Calculated properties

Hf3ZrC2N2 (R3m) was studied in LDA, where its density of states within about 0.4 eV of the Fermi energy equals 0.235 states/eV per atom.
Within HSE12s, a La substitutional on Ca in monoclinic Ca$_2$YCu$_4$Ge$_4$ (C2/m) (1-in-6 replacement) is found to have a density of states within about 0.4 eV of the Fermi energy of 0.328 states/eV per atom.
Within r2SCAN, In substituting for Al in YZn2Al2 (I4/mmm) (1 in 10) is found to have a density of states within about 0.4 eV of the Fermi energy of 0.256 states/eV per atom.
Within PBEsol, a neutral S monovacancy (site 3 of 6) in a sheet of TaSn$_3$S$_6$Se$_2$ (36 atoms/cell) is found to have a density of states within about 0.4 eV of the Fermi energy of 0.250 states/eV per atom.
tetragonal Zr$_2$Si$_2$TeSe (P4mm) was studied in TM, where its density of states within about 0.4 eV of the Fermi energy equals 0.195 states/eV per atom.
A Cd substitutional on Sn in tetragonal La$_2$Ga$_2$Sn (P4/mbm) (1-in-6 replacement) was studied in r²SCAN+SOC, where its density of states within about 0.4 eV of the Fermi energy equals 0.562 states/eV per atom.
triclinic TiTaPtS$_6$ (P1) was studied in LDA (remark: doubtful: the cells may differ in a second way, such as a distortion that only some of them made, so their differences needn't come from the stated change), where its density of states within about 0.4 eV of the Fermi energy equals 0.430 states/eV per atom.
A Ge substitutional on Al (next to 6 Al, 1 Co, 1 Cu and 4 W) in orthorhombic W$_4$CoCuAl$_{10}$ (Pmmm) (10% Ge-doped) was studied in MS-B86bl, where its density of states within about 0.4 eV of the Fermi energy equals 0.389 states/eV per atom, its spin polarisation in the vicinity of the Fermi level equals -33.31 %, its total magnetization of the cell equals 1.671 μB and its maximum spin magnetic moment on a single atom equals 1.523 μB.
tetragonal LaZrPd$_6$ (P4/mmm) was studied in PBEsol, where its density of states within about 0.4 eV of the Fermi energy equals 0.219 states/eV per atom.
Within rev-vdW-DF2, rhombohedral Y$_3$Ni$_8$Ag (R3m) is found to have a density of states within about 0.4 eV of the Fermi energy of 0.845 states/eV per atom.
Within r²SCAN+rVV10, orthorhombic TaFeSi (Pnma) is found to have a density of states within about 0.4 eV of the Fermi energy of 0.638 states/eV per atom.
Neutral antisite Pt on the As sublattice (site 2 of 2) in hexagonal CaPtAs (P$\bar{6}$m2) (36 atoms/cell) was studied in HSE06 (remark: doubtful), where its density of states within about 0.4 eV of the Fermi energy equals 0.350 states/eV per atom.
cubic CaYAuAg (F$\bar{4}$3m) was studied in r2SCAN, where its density of states within about 0.4 eV of the Fermi energy equals 0.634 states/eV per atom.
Within r2SCAN, Li substituting for Cu in AuCu3 (P63/mmc) (1 in 18) is found to have a density of states within about 0.4 eV of the Fermi energy of 0.307 states/eV per atom.
A Ni substitutional on Si (next to 2 Si and 6 Zr) in monoclinic ZrSi$_2$ (C2/c) (1-in-20 replacement) was studied in r²SCAN+rVV10, where its density of states within about 0.4 eV of the Fermi energy equals 0.267 states/eV per atom.
Within vdW-DF-cx, monoclinic CoCu$_7$ (P2/m) is found to have a density of states within about 0.4 eV of the Fermi energy of 0.569 states/eV per atom, a spin polarisation in the vicinity of the Fermi level of -43.56 % and a maximum spin magnetic moment on a single atom of 1.308 μB.
A Zn substitutional on Cu in monoclinic La$_3$Cu$_2$Al$_3$ (P2$_1$/m) (1-in-8 replacement) was studied in r2SCAN, where its density of states within about 0.4 eV of the Fermi energy equals 0.681 states/eV per atom.
Within HSE06, orthorhombic NbMoCo$_2$Si$_2$ (Pmn2$_1$) is found to have a density of states within about 0.4 eV of the Fermi energy of 0.334 states/eV per atom and a ΔH$_{mix}$ relative to NbCoSi (Pnma) and MoCoSi (Pnma) of -9.433 meV per atom.
A Mn substitutional on vanadium (site 1 of 3) in orthorhombic V$_3$RuRh$_4$ (Amm2) (1-in-12 replacement) was studied in PBEsol, where its density of states within about 0.4 eV of the Fermi energy equals 0.978 states/eV per atom, its spin polarisation in the vicinity of the Fermi level equals 0.88 %, its total magnetization of the cell equals 0.213 μB and its maximum spin magnetic moment on a single atom equals 1.709 μB.
cubic CaMgAgGa (F$\bar{4}$3m) was studied in optPBE-vdW, where its density of states within about 0.4 eV of the Fermi energy equals 0.450 states/eV per atom.
Within r2SCAN, neutral antisite Rh on the Zn sublattice in tetragonal Rh$_4$CuZnGa$_2$ (P4/mmm) (32 atoms/cell) is found to have a density of states within about 0.4 eV of the Fermi energy of 0.676 states/eV per atom.
Within PBEsol, orthorhombic VNi$_2$Zn (Cmmm) is found to have a density of states within about 0.4 eV of the Fermi energy of 0.711 states/eV per atom, a G$_{VRH}$ of 91.33 GPa, a Young's modulus E in the Hill approximation of 237.3 GPa, a Poisson's ratio from the Hill-averaged bulk and shear moduli of 0.299, a v$_L$ (polycrystal) of 6.136 km s⁻¹ and a transverse elastic wave velocity in the polycrystal of 3.284 km s⁻¹.
A neutral I monovacancy in trigonal HfTiI$_6$ (P$\bar{3}$1m) (24 atoms/cell) was studied in r²SCAN+rVV10 (remark: doubtful: the cells may differ in a second way, such as a distortion that only some of them made, so their differences needn't come from the stated change), where its density of states within about 0.4 eV of the Fermi energy equals 0.226 states/eV per atom, its spin polarisation in the vicinity of the Fermi level equals 36.10 %, its total magnetization of the cell equals 4.972 μB and its maximum spin magnetic moment on a single atom equals 1.508 μB.
A neutral Nb monovacancy (next to 12 Nb and 2 V) in tetragonal Nb$_7$V (I4/mmm) (32 atoms/cell) was studied in HSEsol, where its density of states within about 0.4 eV of the Fermi energy equals 1.147 states/eV per atom.
A neutral Fe monovacancy (site 1 of 5) in magnetoplumbite-type SrFe$_{12}$O$_{19}$ (64 atoms/cell) was studied in r2SCAN, where its density of states within about 0.4 eV of the Fermi energy equals 0.308 states/eV per atom, its spin polarisation in the vicinity of the Fermi level equals 44.25 %, its total magnetization of the cell equals 112 μB and its maximum spin magnetic moment on a single atom equals 4.109 μB.
Sc substituting for Zr (8-fold site) in Zr5Pb3 (P63/mcm) (1 in 20) was studied in SG4, where its density of states within about 0.4 eV of the Fermi energy equals 0.743 states/eV per atom.
hexagonal Ta$_2$CN (P$\bar{6}$m2) was studied in r2SCAN, where its density of states within about 0.4 eV of the Fermi energy equals 0.487 states/eV per atom.
Zr substituting for Y (next to 1 Sc, 8 Y and 4 Zn) in Y2ScZn (P4mm) (1 in 16) was studied in HSE06, where its density of states within about 0.4 eV of the Fermi energy equals 0.897 states/eV per atom.
Within HSE06, a neutral Mg monovacancy (site 1 of 4) in tetragonal Mg$_9$In$_2$Al (P4/mmm) (48 atoms/cell) is found to have a density of states within about 0.4 eV of the Fermi energy of 0.364 states/eV per atom.
Within PBEsol, monoclinic WP$_2$ (C2/m) is found to have a density of states within about 0.4 eV of the Fermi energy of 0.302 states/eV per atom.
Within rVV10, a Li substitutional on Sn in monoclinic SnTiNb$_2$S$_8$ (C2) (1-in-4 replacement) is found to have a density of states within about 0.4 eV of the Fermi energy of 0.295 states/eV per atom.
A neutral Al-on-Nb antisite (site 2 of 2) in Ti3Nb2Ru6Al (Pmm2) (24-atom cell) was studied in r2SCAN, where its density of states within about 0.4 eV of the Fermi energy equals 0.235 states/eV per atom.